DFT results

formula; system; theory; remark; ΔE_sub of Mn relative to the most stable Mn state there [eV]; relative energy of the substitutional Mn–vacancy pair on Cu sites, referenced to the most stable Mn state there [eV]
Mn diffusion along the coincidence interface of Cu(111) with N-terminated wurtzite AlN(000-1); 13:9 supercell match, relative rotation 13.9°, with the strain (-2.2% and -2.2%) applied to AlN; RPBE; "the same calculation in r2SCAN missed its lab check; an idealized interface; the cell's two interfaces act on each other across the thin layer"; 0.00; 0.16